{"formula": "SrLaCoH₆", "sg": "No. 216", "case": "(110) slab, 5.1 Å film", "xc": "hybrid DFT (HSE06)", "remark": "doubtful", "valence band maximum below the vacuum level [eV]": 3.0}
{"formula": "MgTaN2", "sg": "I41/amd", "case": "(101) surface, 3.8 Å film", "xc": "DFT (r2SCAN)", "valence band maximum below the vacuum level [eV]": 3.2}
{"formula": "Sc₃InGaN₅", "sg": "No. 44", "case": "(010) slab, 9.0 Å film", "xc": "r2SCAN+rVV10", "valence band maximum below the vacuum level [eV]": 4.2}
{"formula": "Sn3Pt2S10", "sg": "C2/m", "case": "sheet, 1 layer", "xc": "HSE06+D3(BJ)", "valence band maximum below the vacuum level [eV]": 7.0}
{"formula": "BeGeN2", "sg": "Pna21", "case": "(010) surface, 11.8 Å film", "xc": "DFT (PBEsol)", "valence band maximum below the vacuum level [eV]": 6.1}
{"formula": "2H-CdI₂", "sg": "No. 164", "case": "2D sheet, 1 layer", "xc": "r2SCAN+rVV10", "valence band maximum below the vacuum level [eV]": 6.6}
{"formula": "CsAuF₆", "sg": "No. 166", "case": "(11-20) slab, 12.1 Å film", "xc": "r2SCAN+rVV10", "valence band maximum below the vacuum level [eV]": 9.1}
{"formula": "BaSiTe₃", "sg": "No. 2", "case": "(001) slab, 7.9 Å film", "xc": "DFT (LDA)", "valence band maximum below the vacuum level [eV]": 5.3}